Computed values

VTa (P4/nmm, #129) by optPBE-vdW => near-Fermi-level density of states (DOS, window half-width ≈ 0.2 eV) 1.618 states/eV per atom, ⟨vF⟩ 3.780 10⁵ m/s
zirconium monoarsenide (P6_3mc, #186) by HSE06 hybrid DFT => near-Fermi-level density of states (DOS, window half-width ≈ 0.2 eV) 1.513 states/eV per atom, ⟨vF⟩ 1.684 10⁵ m/s
VNbMo6 (Amm2, #38) by GGA-PBEsol => near-Fermi-level density of states (DOS, window half-width ≈ 0.2 eV) 0.530 states/eV per atom, shear modulus (VRH average) 118.5 GPa, Young's modulus (Voigt–Reuss–Hill average) 308.5 GPa, Hill-averaged Poisson ratio 0.302, polycrystalline longitudinal sound velocity 6.528 km s⁻¹, transverse elastic wave velocity in the polycrystal 3.480 km s⁻¹
Ti3Ru (Immm, #71), (001) in-plane biaxial strain of +2% by HLE17 => near-Fermi-level density of states (DOS, window half-width ≈ 0.2 eV) 1.296 states/eV per atom, ⟨vF⟩ 2.430 10⁵ m/s
SrCuSn (P63/mmc), on the lattice of SrCuGe by HSE03 => near-Fermi-level density of states (DOS, window half-width ≈ 0.2 eV) 0.431 states/eV per atom
Fe7CoN2 (I4/mmm, #139) by GGA-PBEsol (remark: doubtful: two programs disagree under PBEsol) => near-Fermi-level density of states (DOS, window half-width ≈ 0.2 eV) 0.958 states/eV per atom
HfNbCSb (P63mc) by HISS+SOC => near-Fermi-level density of states (DOS, window half-width ≈ 0.2 eV) 0.182 states/eV per atom
TiCu3Zn4 (P4/mmm, #123) by r2SCAN meta-GGA => near-Fermi-level density of states (DOS, window half-width ≈ 0.2 eV) 0.492 states/eV per atom
Ta2WCu (Fm-3m) by LDA (VWN) => near-Fermi-level density of states (DOS, window half-width ≈ 0.2 eV) 0.857 states/eV per atom, ⟨vF⟩ 3.433 10⁵ m/s
AuGa2 (C2/c, #15), with the lattice vectors of AuSn2 by HSE06 hybrid DFT => near-Fermi-level density of states (DOS, window half-width ≈ 0.2 eV) 0.350 states/eV per atom
BeAg2GeTe4 (I-42m, #121) by GGA-PBEsol => near-Fermi-level density of states (DOS, window half-width ≈ 0.2 eV) 0.279 states/eV per atom
CaRh2GaGe (I4mm, #107) by HSE06 hybrid DFT => near-Fermi-level density of states (DOS, window half-width ≈ 0.2 eV) 0.319 states/eV per atom
Nb2RuAl3 (R-3m, #166) by r2SCAN meta-GGA => near-Fermi-level density of states (DOS, window half-width ≈ 0.2 eV) 0.769 states/eV per atom, free-carrier plasma energy averaged over all directions 4.145 eV, unscreened plasma energy in the basal plane 4.239 eV, c-axis Drude plasma frequency 3.950 eV, ⟨ρλ⟩ (orientational average) 11.64 10⁻¹⁶ Ω m², (ρλ)_ab 10.82 10⁻¹⁶ Ω m²
Mo4Al3 (P6/mmm, #191) by DFT-LDA => near-Fermi-level density of states (DOS, window half-width ≈ 0.2 eV) 0.538 states/eV per atom
1T-titanium(IV) selenide (P-3m1, #164), +3.6% uniaxial strain parallel to [11-20] by DFT-LDA => near-Fermi-level density of states (DOS, window half-width ≈ 0.2 eV) 0.335 states/eV per atom, ⟨vF⟩ 4.049 10⁵ m/s, strain energy per atom 7.884 meV atom⁻¹, applied uniaxial stress (σ > 0 for tension) 3.882 GPa
LaOsSi3 (I4mm) by revTPSS => near-Fermi-level density of states (DOS, window half-width ≈ 0.2 eV) 0.364 states/eV per atom